DFT results

Within PET-OMat-S (machine-learned potential), Ta3Al3C5 (space group P63/mmc) (remark: without LO-TO splitting) is found to have a highest phonon wavenumber at q = 0 (without LO–TO splitting) of 864 1/cm.